DFT results

Formula  Space group  Case  Theory  Remark  Result
cubic Sc2O3  Ia-3  N on O's site next to N on O's site, in its lowest form at each charge  HSE  the supercell may bias an open shell's anisotropy; not checked against measurements  thermodynamic transition level ε(+3/+2) relative to the valence band maximum at a hydrostatic volumetric strain of -1.5% 1.647 eV; thermodynamic transition level ε(+3/+2) relative to the valence band maximum at a hydrostatic volumetric strain of +1.5% 1.830 eV; charge transition level ε(+3/+2) relative to the VBM at -2% biaxial strain in the (001) plane, most favorable defect orientation 1.501 eV; ε(+3/+2) − E_VBM for the lowest-energy orientation under [110] uniaxial stress at -1% strain 1.686 eV; ε(+3/+2) − E_VBM for the lowest-energy orientation under [110] uniaxial stress at +1% strain 1.747 eV
magnesium monoxide (MgO)  -  complex formed by substitutional B on the Mg site and substitutional Na on the Mg site (BMg–NaMg), most stable configuration of each charge state  HSE  the supercell may bias an open shell's anisotropy; not checked against measurements  thermodynamic transition level ε(+1/0) relative to the valence band maximum at a hydrostatic volumetric strain of -1.5% 0.275 eV; thermodynamic transition level ε(+1/0) relative to the valence band maximum at a hydrostatic volumetric strain of +1.5% 0.351 eV; charge transition level ε(+1/0) relative to the VBM at -2% biaxial strain in the (001) plane, most favorable defect orientation 0.195 eV; charge transition level ε(+1/0) relative to the VBM at +2% biaxial strain in the (001) plane, most favorable defect orientation 0.396 eV; ε(+1/0) − E_VBM for the lowest-energy orientation under [110] uniaxial stress at -1% strain 0.258 eV; ε(+1/0) − E_VBM for the lowest-energy orientation under [110] uniaxial stress at +1% strain 0.286 eV
cubic yttrium sesquioxide  -  complex formed by substitutional Ca on the Y site and substitutional Zr on the Y site (CaY–ZrY), most stable configuration of each charge state  HSE  the supercell may bias an open shell's anisotropy; not checked against measurements  thermodynamic transition level ε(0/-1) relative to the valence band maximum at a hydrostatic volumetric strain of -1.5% 5.473 eV; thermodynamic transition level ε(0/-1) relative to the valence band maximum at a hydrostatic volumetric strain of +1.5% 5.398 eV; charge transition level ε(0/-1) relative to the VBM at -2% biaxial strain in the (001) plane, most favorable defect orientation 5.449 eV; charge transition level ε(0/-1) relative to the VBM at +2% biaxial strain in the (001) plane, most favorable defect orientation 5.322 eV; ε(0/-1) − E_VBM for the lowest-energy orientation under [110] uniaxial stress at -1% strain 5.437 eV; ε(0/-1) − E_VBM for the lowest-energy orientation under [110] uniaxial stress at +1% strain 5.413 eV
zinc-blende AlAs  F-43m  vanadium (V, which isn't a vacancy) on Al's site, in its lowest form at each charge  HSE  not checked against measurements  thermodynamic transition level ε(0/-1) relative to the valence band maximum at a hydrostatic volumetric strain of -1.5% 1.678 eV; thermodynamic transition level ε(0/-1) relative to the valence band maximum at a hydrostatic volumetric strain of +1.5% 1.627 eV; charge transition level ε(0/-1) relative to the VBM at -2% biaxial strain in the (001) plane, most favorable defect orientation 1.591 eV; charge transition level ε(0/-1) relative to the VBM at +2% biaxial strain in the (001) plane, most favorable defect orientation 1.455 eV; ε(0/-1) − E_VBM for the lowest-energy orientation under [110] uniaxial stress at -1% strain 1.590 eV; ε(0/-1) − E_VBM for the lowest-energy orientation under [110] uniaxial stress at +1% strain 1.593 eV
indium monophosphide (InP)  -  substitutional Re on the In site (ReIn), most stable configuration of each charge state  HSE  -  thermodynamic transition level ε(+2/+1) relative to the valence band maximum at a hydrostatic volumetric strain of -1.5% 0.167 eV; thermodynamic transition level ε(+2/+1) relative to the valence band maximum at a hydrostatic volumetric strain of +1.5% 0.233 eV; ε(+2/+1) − E_VBM at -2% biaxial (001) strain 0.092 eV; ε(+2/+1) − E_VBM at +2% biaxial (001) strain 0.122 eV; (+2/+1) charge transition level above the VBM at -1% strain under uniaxial stress along [110] 0.139 eV; (+2/+1) charge transition level above the VBM at +1% strain under uniaxial stress along [110] 0.179 eV
4H-SiC  P63mc  Ga on Si's site next to interstitial C, in its lowest form at each charge  HSE  its two charges lie on unlike sites or axes; not checked against measurements  thermodynamic transition level ε(+1/0) relative to the valence band maximum at a hydrostatic volumetric strain of -1.5% 1.542 eV; thermodynamic transition level ε(+1/0) relative to the valence band maximum at a hydrostatic volumetric strain of +1.5% 1.543 eV; ε(+1/0) − E_VBM at -2% biaxial (001) strain 1.810 eV; ε(+1/0) − E_VBM at +2% biaxial (001) strain 1.164 eV; ε(+1/0) − E_VBM for the lowest-energy orientation under [100] uniaxial stress at -1% strain 1.480 eV; ε(+1/0) − E_VBM for the lowest-energy orientation under [100] uniaxial stress at +1% strain 1.328 eV
aluminium nitride (AlN)  -  complex formed by substitutional Hf on the Al site and substitutional Y on the Al site (HfAl–YAl), most stable configuration of each charge state  HSE  its two charges lie on unlike sites or axes; not checked against measurements  thermodynamic transition level ε(0/-1) relative to the valence band maximum at a hydrostatic volumetric strain of -1.5% 5.137 eV; thermodynamic transition level ε(0/-1) relative to the valence band maximum at a hydrostatic volumetric strain of +1.5% 5.120 eV; ε(0/-1) − E_VBM at -2% biaxial (001) strain 5.513 eV; ε(0/-1) − E_VBM at +2% biaxial (001) strain 4.774 eV; ε(0/-1) − E_VBM for the lowest-energy orientation under [100] uniaxial stress at -1% strain 5.211 eV; ε(0/-1) − E_VBM for the lowest-energy orientation under [100] uniaxial stress at +1% strain 5.066 eV
hafnium zirconate (HfZrO4)  Pc  complex formed by substitutional Ga on the Hf site and substitutional N on the O site (GaHf–NO), chemically ordered alloy, most stable configuration at every charge state  HSE  the supercell may bias an open shell's anisotropy; its two charges lie on unlike sites or axes; not checked against measurements  thermodynamic transition level ε(+1/-2) relative to the valence band maximum at a hydrostatic volumetric strain of -1.5% 2.365 eV; thermodynamic transition level ε(+1/-2) relative to the valence band maximum at a hydrostatic volumetric strain of +1.5% 2.374 eV; ε(+1/-2) − E_VBM at -2% biaxial (001) strain 2.352 eV; (+1/-2) charge transition level above the VBM at -1% strain under uniaxial stress along [100] 2.352 eV; (+1/-2) charge transition level above the VBM at +1% strain under uniaxial stress along [100] 2.381 eV